Calculated properties

| crystal | space group | case | theory | remark | result |
|---|---|---|---|---|---|
| Zr₃Si₅C₈ | P3m1 | - | r2SCAN | - | lattice constant a 3.250 Å; lattice constant c 21.93 Å |
| Zn₃NiO₄ | Cmmm | - | rigid-ion Morse (force field) | not the ground state | elastic Debye temperature 628.0 K |
| (100)-oriented CaCo₂P₂ surface | P4/nmm | slab thickness = 7.7 Å | r2SCAN | - | work function 3.91 eV |
| La₂AgBi | P4/mmm | neutral lanthanum vacancy, vs. pure elements, 32 atoms/cell | PET-OMAD-S (machine-learned potential) | - | defect formation energy 1.61 eV |
| In₄AlP₂As₃ | Cm | neutral aluminum antisite on the phosphorus site (next to 1 Al and 3 In), 30-atom host supercell | r2SCAN+rVV10 | - | calculated widest gap near the Fermi level 0.252 eV; calculated gap between filled and empty levels 0.000 eV |
| Mn₂Co₄Au₂N | I4/mmm | - | r2SCAN | - | calculated band gap 0.00 eV |
| LaPd6Cu6 | C2/m | neutral N interstitial, 26-atom cell, from the pure elements | PBEsol | - | defect formation energy 1.26 eV |
| (112̄0)-oriented Cs₄KH₅ surface | R3̄m | slab thickness = 8.6 Å | PBEsol | - | surface energy 0.22 J/m² |